{"compound": "TiSnSi2Ge4", "space_group": "P-42m", "system": "1 + 1 superlattice", "method": "LDA", "theoretical Eg [eV]": 0.00}
{"compound": "ScBiSe2Te", "system": "sheet, two layers, parallel, Te over Sc", "method": "LDA", "remark": "doubtful", "ionization potential [eV]": 6.39}
{"compound": "CdMg3Se2S2", "space_group": "Pm", "system": "2 + 2 superlattice", "method": "PBEsol", "E_f [eV atom⁻¹]": -1.13}
{"compound": "ordered Ga0.5Al0.5As0.25P0.5Sb0.25", "space_group": "Pm, No. 6", "method": "PBEsol", "mean atomic volume [A^3/atom]": 22.9}
{"compound": "NbS2 (niobium(IV) sulfide)", "system": "nanosheet, bilayer, one layer rotated by 180°, S directly above S", "method": "PBE", "mean density of states in a window of roughly ±0.2 eV centred on EF [states/eV per atom]": 0.836}
{"compound": "Hf2TiSnC2O2", "space_group": "Pm, No. 6", "system": "(1,1) superlattice", "method": "PBEsol", "mean atomic volume [A^3/atom]": 14.6}
{"compound": "ordered Ba0.5Ca0.5NbO3", "space_group": "Amm2, No. 38", "method": "LDA", "remark": "doubtful: it includes the strain energy of another functional's geometry", "E_f [eV atom⁻¹]": -3.19}
{"compound": "PbI2 (plumbous iodide)", "system": "nanosheet", "method": "PBE+D3(BJ)", "theoretical lowest direct bandgap [eV]": 2.911}